LAK gives Ti$_2$GeC MAX phase (r2SCAN lattice parameters and atomic positions) a ⟨v$_F$⟩ of 5.83 ×10⁵ m/s. HSE06 on r2SCAN geometries predicts that a Zn atom (bonded to 5 O; 2.73 Å from the defect) at interstitial H (charge +1; as a hydroxyl; nearest metals Zn at 2.4 Å, Zn at 2.4 Å, Zn at 2.6 Å, Zn at 2.7 Å and Zn at 2.7 Å) in amorphous In-Zn-O with In:Zn = 1:5 (remark: such values missed their lab check; a learned potential made the glass) has a ⁶⁷Zn NMR quadrupolar coupling parameter C_Q of 16.3 MHz. r2SCAN meta-GGA gives an O atom (bonded to 4 Zn; 3.86 Å from the defect) at an O vacancy (charge +2; the missing O was bonded to 2 In and 2 Zn; nearest metals In at 1.6 Å, Zn at 2.8 Å, In at 2.8 Å, Zn at 3.2 Å and Zn at 3.2 Å) in amorphous In-Zn oxide (In:Zn = 1:3) (remark: such values missed their lab check; a learned potential made the glass; includes a lasting rearrangement of the glass) a NQCC C_Q for ¹⁷O of -1.42 MHz and an electric field gradient asymmetry parameter of 0.28. r2SCAN-D4//ωB97X-D3(BJ) predicts that the gas-phase dissociative ionization e⁻ + GeMe3(acac) → GeMe3⁺ + acac + 2 e⁻ (acac: acetylacetonato) (remark: not checked against measurements) has a minimum energy thermochemically required for the reaction at 0 K of 9.53 eV. HSE06 on r2SCAN geometries gives decohesion between adjacent (11-20) planes in LiNbO$_3$ in R3c (LiNbO3-type structure, a corrugated cut whose sides interlock by 0.73 Å, with O outermost on both sides) (remark: not checked against measurements; a lower structure may be missing) a relaxed work of separation W$_{sep}$ in the 1×1 surface cell (both surfaces combined) of 2.06 J m-2. PBE0-D3(BJ)//ωB97X-D3(BJ) predicts that the gas-phase dissociative electron attachment e⁻ + Si(NEtMe)(OMe)2 → Si(OMe)2 + NEtMe⁻ (remark: not checked against measurements) has a minimum energy thermochemically required for the reaction at 0 K of 1.45 eV. DFT (PBEsol) predicts that a stack of amorphous Al2O3 between Ru(0001) electrodes (interface 2) (remark: one small model of the interface; the same calculation in HSE06 failed its lab check) has an electron Schottky barrier height at the metal/oxide interface of 1.20 eV. RPBE gives Co ad-cluster of 4 atoms on Co(0001) (energetically best mounded or standing shape) a min. d(Co–Co), intracluster of 2.31 Å, a nearest-neighbour distance to surface Co of 2.36 Å, a net Bader charge of the cluster of 0.20 e, a total Hirshfeld spin moment of the cluster of 8.1 μB and an E$_{adh}$, frozen free-cluster reference (positive = bound) of 7.07 eV. binary-encounter-Bethe (BEB) theory on Hartree-Fock orbitals with an ωB97M-V threshold gives gaseous SnCl2(OH)2 (name: dichlorodihydroxotin) (remark: not checked against measurements) a Maxwellian-averaged ionization rate coefficient at an electron temperature of 2 eV of 1.1e-16 m³/s, a Maxwellian-averaged ionization rate coefficient at an electron temperature of 3 eV of 1.3e-15 m³/s, a Maxwellian-averaged ionization rate coefficient at an electron temperature of 5 eV of 1.2e-14 m³/s and a Maxwellian-averaged ionization rate coefficient at an electron temperature of 10 eV of 7.2e-14 m³/s. r2SCAN+rVV10 gives rutile TiO2 ((111) film clamped to the lattice of IrO2, space group C2/m) (remark: not checked against measurements; its symmetry isn't settled) an average Ti bond length of 1.944 Å, a shortest Ti bond length of 1.846 Å, a Ti-site ECoN of 5.8, a maximum Ti displacement from the ideal position of 0.16 Å and a maximum O displacement from the ideal position of 0.02 Å. HSE06 on r2SCAN geometries predicts that an extra Na atom in ordinary-density amorphous SiO$_2$ built by bond switching (charge state +1, averaged over cells) (remark: not checked against measurements; the glass is a bond-switching model) has an E$_m$ for migration 10 Å away from the lowest-energy site of 0.42 eV. transition-state theory on r2SCAN+rVV10 predicts that the reaction O-[C5H13O2Si]* + Ru(EtCp)2 → O-Ru(EtCp)* + [C5H13O2Si]EtCp* (Ru(EtCp)2 = bis(ethylcyclopentadienyl)ruthenium) at a full inhibitor layer of trimethoxy(propyl)silane (bound by Si(nPr)(OMe)3 + H* → SiC5H13O2* + CH4O; 2.5 per nm²), less one molecule per cell, on a-HfO$_2$ (6.7 OH/nm²) (1.19 nm² supercell, gas pressure 10 Pa) (remark: not checked against measurements; from a constrained structure, not a true saddle; one patch of a glass that a learned potential made; the final products' energy is unknown; with estimated vibrations) has a log10 of the site-normalised net rate (s⁻¹) at 150 °C, parallel reactions not considered of -58.8, a log10 of the site-normalised net rate (s⁻¹) at 250 °C, parallel reactions not considered of -48.0 and a log10 of the site-normalised net rate (s⁻¹) at 350 °C, parallel reactions not considered of -40.6.